First-principles data

| Crystal | Case | Functional | Remark | Result |
|---|---|---|---|---|
| the reaction NiCl2* + H* → NiCl* + HCl* on Al-terminated Ni2Al3(10-11) | - | optB88-vdW//rev-vdW-DF2 | this method puts whole depositions too far uphill | energy of reaction with all species adsorbed separately 2.07 eV |
| the reaction SiH2I2* → SiHI2* + H* on Mo/Si-terminated tetragonal MoSi2(110) | - | r2SCAN+rVV10//rev-vdW-DF2 | not checked against measurements | energy of reaction with all species adsorbed separately 0.02 eV |
| bare W(110) | reaction InMe3 → InMe2* + Me* (dissociative adsorption), 1.13 nm² cell | RPBE//r2SCAN+rVV10 | not checked against measurements | product energy referenced to the separated reactants, at the energetically preferred site found -1.60 eV |
| otherwise H-passivated Ge(110) surface | reaction SiCl3* + H* → SiCl2* + HCl(g) (elimination from an adsorbed fragment; the group's Cl leaves with the other site's H) at two bonded surface atoms (Ge-SiCl3 and Ge-H), 1.36 nm² supercell | r2SCAN+rVV10 | not checked against measurements | reaction energy to the separated products at the best site found 2.37 eV |
| amorphous-phase Hf2Si2O5N2 | reaction Si-O + HBr → Si-Br + H-O of one molecule with one Si-O bond, at one 1.6 Å bond picked for a low transition state and for a low product, with the attacked Si bonded to 3 O and 1 N, and the leaving O to 1 Si and 1 Hf at an angle of 137° to the bond | r2SCAN+rVV10 | this method missed its lab check on reaction energies; a learned potential made the glass; other bonds change too; the search is unsure in glasses with a metal; the attacked bond doesn't fully break | net reaction energy E_rxn (reference: molecule in vacuum and empty glass matrix, negative values favorable) -0.01 eV |
| the reaction SiH3N(CH3)2* → N(CH3)2* + SiH3* on Si-terminated TaSi2(10-12) precovered with 11.8 Si per nm² | 1.53 nm² cell | r2SCAN+rVV10//rev-vdW-DF2 | not checked against measurements | energy of reaction with all species adsorbed separately -0.74 eV |
| dissociation of adsorbed SiH2Br2 into SiHBr2* and H* on Si-terminated Mo5Si3(110) | - | RPBE//rev-vdW-DF2 | not checked against measurements | energy of reaction with all species adsorbed separately -0.80 eV |
| amorphous SiOCN with 11 at.% H (Si40O40N18C10H14 model) | reaction Si-N + HBr → Si-Br + H-N of one molecule with one Si-N bond, average of 3 typical bonds | PBE0-D3(BJ) on r2SCAN+rVV10 geometries | the same calculation in r2SCAN+rVV10 missed its lab check on reaction energies; the glass is a bond-switching model; many such bonds gave no path; at some sites the attacked bond doesn't fully break | net reaction energy E_rxn (reference: molecule in vacuum and empty glass matrix, negative values favorable) 0.68 eV |
| reaction of adsorbed cyclo[C(O)CHCH2CHCHCHCHCH] with adsorbed O to adsorbed cyclo[C(O)CCH2CHCHCHCHCH] and OH on Rh(100) | - | r2SCAN+rVV10//rev-vdW-DF2 | not checked against measurements | energy of reaction with all species adsorbed separately 0.51 eV |
| the reaction Al(CH3)3* → Al(CH3)2* + CH3* on Al/Ni-terminated NiAl(110) precovered with 2.4 dmap per nm² | 1.64 nm² cell, dmap: 1-dimethylamino-2-propoxide | rev-vdW-DF2 | this method puts whole depositions too far uphill; the layer rearranges into a higher form than its reference, and a lower one may exist; the layer rearranges into a lower form than its reference; the layer has a lower arrangement that the search missed | energy of reaction with all species adsorbed separately -0.31 eV |
| reaction SiH2Cl2* → SiH2Cl* + Cl* on Ni-terminated δ-Ni2Si(100) (axes b < a < c) precovered with 5.7 Cl per nm² | supercell area of 1.05 nm² | r2SCAN+rVV10//rev-vdW-DF2 | not checked against measurements; the layer rearranges into a higher form than its reference, and a lower one may exist | energy of reaction with all species adsorbed separately -0.25 eV |
| reaction Al(CH3CH(CH2)CH3)(Me-amd)* → Al(Me-amd)* + CH3CH(CH2)CH3* on Al/Cu-terminated θ-CuAl2(101) | Me-amd: N,N'-dimethylacetamidinate | r2SCAN+rVV10//rev-vdW-DF2 | this method puts whole depositions too far uphill | energy of reaction with all species adsorbed separately 0.01 eV |